DFT results

formula, space group, method, result
SiBiP, No. 7, r²SCAN+rVV10, imaginary part of the interband dielectric function at 3 eV 14; imaginary part of the interband dielectric function at 5 eV 15
intermetallic Sn3Bi, No. 123, r²SCAN+rVV10, imaginary part of the interband dielectric function at 3 eV 2.3; imaginary part of the interband dielectric function at 5 eV 2.6
intermetallic Nb2RhZn, No. 47, r2SCAN, imaginary part of the interband dielectric function at 3 eV 20; imaginary part of the interband dielectric function at 5 eV 10
titanium molybdenum carbide (Ti3MoC4), No. 139, r2SCAN, imaginary part of the interband dielectric function at 3 eV 21; imaginary part of the interband dielectric function at 5 eV 12
yttrium magnesium boride (YMgB14), No. 74, r2SCAN, imaginary part of the interband dielectric function at 0.5 eV 14; imaginary part of the interband dielectric function at 0.75 eV 12; imaginary part of the interband dielectric function at 1 eV 6.7; imaginary part of the interband dielectric function at 1.25 eV 5.9; imaginary part of the interband dielectric function at 1.5 eV 6.1; imaginary part of the interband dielectric function at 2 eV 2.9
tantalum antimonide (Ta3Sb), No. 123, r2SCAN, imaginary part of the interband dielectric function at 3 eV 20; imaginary part of the interband dielectric function at 5 eV 16
intermetallic Sr2Pt2Ag, No. 71, r2SCAN, imaginary part of the interband dielectric function at 3 eV 8.7; imaginary part of the interband dielectric function at 5 eV 5.4
Sc6SnP2S3, No. 12, r2SCAN, imaginary part of the interband dielectric function at 0.5 eV 32; imaginary part of the interband dielectric function at 0.75 eV 13; imaginary part of the interband dielectric function at 1 eV 11; imaginary part of the interband dielectric function at 1.25 eV 9.4; imaginary part of the interband dielectric function at 1.5 eV 9.9; imaginary part of the interband dielectric function at 2 eV 11
intermetallic ZnAl, No. 8, r2SCAN, imaginary part of the interband dielectric function at 3 eV 9.9; imaginary part of the interband dielectric function at 5 eV 1.5
intermetallic Ag5Au2Zn4, No. 12, r2SCAN, imaginary part of the interband dielectric function at 3 eV 6.5; imaginary part of the interband dielectric function at 5 eV 3.7
intermetallic Ba2ZnGa4Al3, No. 115, r2SCAN, imaginary part of the interband dielectric function at 0.5 eV 66; imaginary part of the interband dielectric function at 0.75 eV 34; imaginary part of the interband dielectric function at 1 eV 20; imaginary part of the interband dielectric function at 1.25 eV 17; imaginary part of the interband dielectric function at 1.5 eV 20; imaginary part of the interband dielectric function at 2 eV 25
strontium copper antimonide (Sr3Cu4Sb4), No. 71, r2SCAN, imaginary part of the interband dielectric function at 3 eV 18; imaginary part of the interband dielectric function at 5 eV 7.6
A15 Ti3Hg, -, r2SCAN, imaginary part of the interband dielectric function at 3 eV 12; imaginary part of the interband dielectric function at 5 eV 6.5
SrAg2Si2, P4/nmm, r2SCAN, imaginary part of the interband dielectric function at 0.5 eV 58; imaginary part of the interband dielectric function at 0.75 eV 29; imaginary part of the interband dielectric function at 1 eV 23; imaginary part of the interband dielectric function at 1.25 eV 20; imaginary part of the interband dielectric function at 1.5 eV 16; imaginary part of the interband dielectric function at 2 eV 7.0
intermetallic ZrMnAl, No. 74, r2SCAN, imaginary part of the interband dielectric function at 0.5 eV 59; imaginary part of the interband dielectric function at 0.75 eV 43; imaginary part of the interband dielectric function at 1 eV 34; imaginary part of the interband dielectric function at 1.25 eV 27; imaginary part of the interband dielectric function at 1.5 eV 22; imaginary part of the interband dielectric function at 2 eV 17
intermetallic Hf9In2Ga, No. 123, r2SCAN, imaginary part of the interband dielectric function at 3 eV 13; imaginary part of the interband dielectric function at 5 eV 8.5